| Compound | Symmetry | System | experiment | Method | Result |
|---|---|---|---|---|---|
| MnV2O5 | Cmcm, orthorhombic | - | - | r2SCAN+U | density 4.30 g/cm³; energy above competing phases 24 meV/atom |
| SrNb2Sb2O9 | I4/mmm, tetragonal | (105) surface plane | - | DFT-r2SCAN | ionization potential 6.4 eV |
| Y2HfN3 | P-3m1, trigonal | - | - | Ziman's formula (on r2SCAN's electron-phonon coupling, with PBEsol's spin-orbit correction) | rise of the phonon-limited resistivity with temperature at 300 K in r2SCAN, with any correction for spin-orbit coupling 0.467 % per K |
| Sc4Ag3Zn | P4/mmm, tetragonal | - | - | DFT-r2SCAN | energy of formation -0.3 eV per atom |
| Hg4TeSe2S | I-42m, tetragonal | - | - | PBEsol, harmonic | lowest optical phonon at Γ (negative if imaginary) by PBEsol 20 cm⁻¹; highest phonon at Γ without the LO shift by PBEsol 241 cm⁻¹; lowest phonon among the waves that double the cell (negative if imaginary) by PBEsol 16 cm⁻¹; most imaginary phonon (negative, or 0 if there is none) by PBEsol 0 cm⁻¹; top of the phonon spectrum by PBEsol 248 cm⁻¹; mean phonon frequency by PBEsol 108 cm⁻¹ |
| Mo3Ni | Pm-3n, cubic | - | - | DFT-r2SCAN | root-mean-square Fermi velocity 3.48 10⁵ m/s; plasma frequency along a 4.92 eV; plasma frequency along b 4.92 eV; plasma frequency along c 4.92 eV |
| In2Ti2O7 | C2/m | - | - | DFT-r2SCAN | theoretical band gap 3.8 eV |
| Ni2V4O9 | Cc | - | - | r2SCAN+U | theoretical band gap 0.5 eV |
| AgScSe2 | P-3m1, trigonal | - | - | DFT-r2SCAN | energy of formation -1.3 eV per atom |
| SrInBi | Pnma, orthorhombic | - | - | G₀W₀@r2SCAN | lifetime of electrons at 2 eV by G0W0 7.8 fs; inelastic mean free path of electrons at 2 eV by G0W0 3.21 nm; inelastic mean free path of electrons at 5 eV by G0W0 0.8 nm; lifetime of holes at 2 eV by G0W0 9.0 fs; inelastic mean free path of holes at 2 eV by G0W0 2.8 nm |
| nickel | Fm-3m, cubic | - | bulk modulus = 186 GPa (fcc) | DFT-r2SCAN | bulk modulus 220 GPa |
| Ta5As4 | I4/m, tetragonal | - | - | DFT-r2SCAN | density 12.00 g/cm³; energy above competing phases -13 meV/atom; cohesive energy 6.29 eV/atom; states at Fermi level 0.29 per eV per atom |